Simulation summary

germanium nitride in I4̄3d; PBE; crystal density: 5.593 g cm⁻³; mean nearest-neighbour distance: 1.865 angstrom; lattice parameter a: 6.878 angstrom; Ge–neighbour distance averaged over the 4 closest atoms: 1.865 angstrom; vs lab value: Ge3N4 (phase not stated): density = 5.25 g/cm³ (300 K)
wurtzite zinc telluride, (101̄0) slab, 11.3 Å thick layer; Stillinger-Weber (force field); surface energy per unit area: 0.62 J/m2; vs lab value: ZnTe (F-43m): surface energy = 0.56 J/m² ((110) face, fracture energy, fracture experiments)
TiPtSe₄ in P3̄m1, Rh replacing Pt, site fraction 1/6; PBE+D3(BJ) (remark: doubtful: the average over energy may be far from the value at the Fermi level itself, and can even change the other way); electronic DOS in a window of about ±0.4 eV centered on the Fermi energy: 0.358 states/eV per atom
Lu2AlGaO6 in R3; MACE-MPA-0 (machine-learned potential); shear sound speed (polycrystalline): 3.063 km/s; Debye temperature (elastic): 456.8 K
Sb4Se3Te3 in C2/m; PET-OMAD-S+D3(BJ) (machine-learned potential); bulk modulus B_0: 48 GPa
TiGeN₂O in Cm, C replacing N (4-fold site), 8.33% C doping; LDA+U; total magnetic moment per cell: 0.999 μ_B; largest single-site spin moment (m_max): 0.265 μ_B
CuAu-ordered Ga₂AsSb in P4̄m2, Te replacing Sb, site fraction 1/8; r2SCAN; lattice parameter a: 4.191 angstrom; c lattice constant: 5.932 angstrom; average distance from the dopant site to its 4 nearest neighbors: 2.722 angstrom; relative change in mean atomic volume: 1.253 %
Ru₂Pt in Immm, (001) slab, 8.3 Å thick layer; PBE; surface energy per unit area: 3.14 J/m2
Pt₂Si₃ in P6₃/mmc, (0001) slab, 6.0 Å thick layer; PBEsol; surface energy per unit area: 1.34 J/m2
WMoN2 in P63/mmc; PBE; lattice parameter a: 2.866 angstrom; c lattice constant: 11.49 angstrom
Ba₂LaNbO₆ in C2/m, (010) slab, 6.1 Å thick layer; PBE; computed minimum vertical band gap: 2.324 eV
Mn2PAsS6 in Cm; rev-vdW-DF2; lattice parameter a: 6.061 angstrom; cell parameter along the b axis: 10.60 angstrom; c lattice constant: 6.710 angstrom; crystal density: 3.383 g cm⁻³; mean nearest-neighbour distance: 2.240 angstrom; angle between the a and c axes of the conventional cell: 111.7 deg
TiSiC₂ in P3m1, (112̄0) slab, 9.7 Å thick layer; PBEsol; electron affinity: 3.36 eV
ilmenite-type LiNbO3 in R-3, neutral Nb-on-Li antisite, 40-atom cell, from the pure elements; PBE (remark: doubtful: it includes the strain energy of another functional's geometry); formation energy: 2.76 eV
2H-tungsten ditelluride, two-dimensional structure, N = 3 layers; rev-vdW-DF2; mean nearest-neighbour distance: 2.736 angstrom; separation of the outermost nuclei along the surface normal: 17.73 angstrom; mean interlayer spacing ⟨d⟩: 7.045 angstrom
Al₄P₃As in R3m, (112̄0) slab, 9.8 Å thick layer; PBE+D3(BJ); ionization potential: 5.56 eV